First-principles data

Zr-doped SrTiO₃ perovskite (1 Zr replacing Ti per 4 f.u.), (110)-oriented film under +2% biaxial strain, space group P1, pseudocubic setting with a ≤ b
functional: r2SCAN+rVV10
remark: this method missed its lab check; for one orientation of the dopants; the cell is polar, so this may be a frozen ferroelectric's response; r2SCAN+rVV10 missed a lab check of how strain shifts anatase's soft mode; omits the quantum motion that keeps real SrTiO3 non-polar
Δε_soft/ε_ion along c: 0.31